Simulation summary

Sr4SbBiO in I4mm by r2SCAN+D3(BJ)-ATM (remark: without LO-TO splitting) → maximum zone-center phonon frequency (no LO-TO splitting) 292 1/cm
hexagonal Zr2N2Te in P63/mmc, No. 194, -1% biaxial strain in the (0001) plane by PET-MAD-S 1.6 (machine-learned potential) → strain energy Es 3.045 meV per atom, average of the two in-plane principal stresses (tension taken as positive) -2.963 GPa
tetragonal SrZn2PtGe in I4mm, No. 107 by PET-OMat-S (machine-learned potential) → elastic tensor component C44 27.88 GPa, νH 0.338, vL (polycrystal) 3.622 km s⁻¹, S-wave velocity of the polycrystalline material 1.793 km s⁻¹, θD from elastic constants 218.6 K
monoclinic PdAlF6 in C2/m, No. 12 by rVV10 → volume 12.3 A^3/atom
cubic ScZrRuFe in F-43m, No. 216, -2.25% biaxial strain in the (001) plane, other dimensions held by LAK → DOS within ~0.2 eV of EF 0.419 states/eV per atom, average Fermi velocity 6.374 10⁵ m/s
orthorhombic Mg2ZrGeN4 in Pmn21, No. 31 by r2SCAN → lowest zone-center optical phonon frequency (negative if imaginary) 124.3 1/cm, ε∞ (isotropic average) 5.191, static refractive index n(0) averaged over directions 2.278
orthorhombic CaZr2SO8 in Cmmm, No. 65 by HSE06 → lowest zone-center optical phonon frequency (negative if imaginary) 60.68 1/cm
monoclinic NbSb4 in C2/c, No. 15 by PBEsol → volume 27.4 A^3/atom
tetragonal TaNi4Al5 in P4/mmm, No. 123 by LDA (remark: doubtful: it includes the strain energy of another functional's geometry) → formation enthalpy -0.60 eV per atom
Y2O2Se in P-3m1, +2.4% biaxial strain in the (0001) plane by PET-OMat-S (machine-learned potential) → strain energy Es 12.00 meV per atom, average of the two in-plane principal stresses (tension taken as positive) 4.357 GPa
rock-salt MgSe in Fm-3m, -1% uniaxial strain along [111] by RS-DDH → computed minimum direct band gap 3.567 eV [observed: unstrained MgSe (zinc blende, F-43m): band gap = 4.05 eV (300 K)]
Sc2PdAu3 in P4mm by r2SCAN+SOC → DOS within ~0.2 eV of EF 0.441 states/eV per atom